First-principles data

crystal; space group; case; functional; remark; result; experiment
CoO₃Rb₂(001); Cmce; 13.0 Å thick film; CHGNet 0.3.0 (machine-learned potential); not the ground state; surface energy per unit area 0.17 J m-2; -
ordered Sn₀.₀₆₂₅Ge₀.₆₈₇₅Si₀.₂₅; P1; neutral Ge vacancy (site 7 of 11), 32 atoms/cell; DFT-PBEsol; -; density of states N(E) averaged over approximately E_F ± 0.4 eV 0.177 states/eV per atom; -
Co₄Cu(101̄1); R3̄m; 8.5 Å thick film; MEAM (force field); -; surface energy per unit area 2.03 J m-2; -
Cd₆HgS₅Se₂; R3m; neutral Se vacancy (next to 1 Cd and 3 Hg), 42-atom supercell, referenced to the pure elements; hybrid DFT (HSE06); -; formation energy E_f 1.82 eV; -
Cu₂Ge₄VZr; P4mm; In at the Ge position (next to 4 Cu and 4 V), site fraction 1/16; DFT (LDA); doubtful: it includes the strain energy of another functional's geometry; substitution energy E_sub 0.61 eV; -
GeNi₃(100); I4/mmm; 9.0 Å thick film; DFT (LDA); -; density of states N(E) averaged over approximately E_F ± 0.2 eV 0.951 states/eV per atom; -
La3CoGa3Sn2; P-62m; (10-10) surface, 6.4 Å film; PET-OMat-S (machine-learned potential); -; surface energy per unit area 0.62 J m-2; -
LaNi₃Zn₂(110); Cmcm; 12.2 Å thick film; DFT (r2SCAN); -; surface energy per unit area 1.38 J m-2; -
ordered RbCl₀.₂I₀.₈(100); Immm; 10.0 Å thick film; DFT (r2SCAN); -; electron affinity (EA) 1.38 eV; -
C₂Nb₂V(001); C2/m; 22.1 Å thick film; optB88-vdW; -; density of states N(E) averaged over approximately E_F ± 0.2 eV 0.564 states/eV per atom; -
Mn2Ni3Ge; R-3m; -; PBEsol+DMFT; -; "maximum long-time d-shell magnetic moment in the paramagnetic phase 3.739 Bohr magnetons; max. instantaneous d moment 3.857 Bohr magnetons"; -
Pt₄Rh(110); I4/m; 8.7 Å thick film; SOGGA; -; density of states N(E) averaged over approximately E_F ± 0.2 eV 1.785 states/eV per atom; -
IrLiO₆Sr₃; R3̄c; Ba at the Sr position, site fraction 1/12; DFT (r2SCAN); -; substitution energy E_sub 0.41 eV; -
K₂O₄U; I4/mmm; Pu at the U position, site fraction 1/5; DFT (r2SCAN); -; "cell spin magnetic moment 1.998 Bohr magnetons; maximum local spin moment 2.401 Bohr magnetons"; -
ClTl(001); Fm3̄m; 12.7 Å thick film; DFT (r2SCAN); -; E_vac − E_VBM 5.75 eV; -
Fe₄Pt₅; I4/mmm; -; DFT-PBEsol; -; "density of states N(E) averaged over approximately E_F ± 0.2 eV 1.031 states/eV per atom; spin polarization near the Fermi level -52.08 %; C11 226.3 GPa; C12 269.5 GPa; C13 200.8 GPa; C33 307.3 GPa"; -
In4GaP2Sb3; P1; neutral P vacancy (next to 4 In), 30-atom cell, from the pure elements; DFT-PBEsol; -; formation energy E_f 2.06 eV; -
Pd₁₂SbSc₃; P4/mmm; neutral Sc antisite on the Pd site (site 4 of 5), 32-atom supercell, referenced to the pure elements; PET-OMAD-S (machine-learned potential); -; formation energy E_f -0.14 eV; -
Ga₄NiTi₅(101); P4/mmm; 11.0 Å thick film; r²SCAN+rVV10; doubtful; theoretical E_gap 0.00 eV; -
Cu₂InPd; P4/mmm; -; DFT-PBEsol; -; density of states N(E) averaged over approximately E_F ± 0.4 eV 0.366 states/eV per atom; -
Ca4Ag2InGa; R-3m; (11-20) surface, 5.2 Å film; hybrid DFT (HSE06); doubtful; density of states N(E) averaged over approximately E_F ± 0.2 eV 0.481 states/eV per atom; -
Hf₄IrRu₃(100); I4/mmm; 11.4 Å thick film; r²SCAN+rVV10; -; surface energy per unit area 2.46 J m-2; -
α-O₂Pb; Pbcn; Se at the Pb position, site fraction 1/8; r²SCAN+rVV10; -; "theoretical largest energy gap near the Fermi level 0.838 eV; theoretical energy gap between occupied and unoccupied states 0.838 eV"; undoped O2Pb (β, P42/mnm): optical gap = 1.7 eV
Ga₅MoSc₂; I4mm; -; DFT (r2SCAN); -; density of states N(E) averaged over approximately E_F ± 0.4 eV 0.399 states/eV per atom; -
Al₅Ta₄; I4/mmm; neutral Al vacancy (next to 8 Al and 4 Ta), 27-atom supercell, Ta-rich conditions; PET-OMat-S (machine-learned potential); -; formation energy E_f 1.58 eV; -
orthorhombic S₂Si; Ibam; Cu at the Si position, site fraction 1/12; r²SCAN+D3(BJ); -; "cell spin magnetic moment 1 Bohr magnetons; maximum local spin moment 0.202 Bohr magnetons"; -
Be₆NiZn(112̄0); R3̄m; 3.7 Å thick film; SG4; -; WF 4.89 eV; -
FeNb; Pm3̄m; -; BLYP; -; "density of states N(E) averaged over approximately E_F ± 0.4 eV 0.995 states/eV per atom; spin polarization near the Fermi level 49.29 %; maximum local spin moment 1.269 Bohr magnetons"; -
Cu₂F₆La(110); C2/m; 3.7 Å thick film; DFT-PBEsol; -; electron affinity (EA) 5.06 eV; -
CrTi₂Zn; P4/mmm; -; TM; doubtful: it includes the strain energy of another functional's geometry; ΔH_f -0.12 eV/atom; -
Co₃Ni₂Si₉Zn; C2/c; large pair separation; BEEF-vdW; -; density of states N(E) averaged over approximately E_F ± 0.4 eV 0.320 states/eV per atom; -
ordered Ga₀.₈Al₀.₂Sb; I4̄m2; -; SCAN0; -; "theoretical largest energy gap near the Fermi level 1.503 eV; theoretical energy gap between occupied and unoccupied states 1.503 eV"; Ga0.8Al0.2Sb (alloy, F-43m): band gap = 0.94 eV (300 K, cast ingot, p-type 8.6e17 to 2.8e18 cm-3, optical)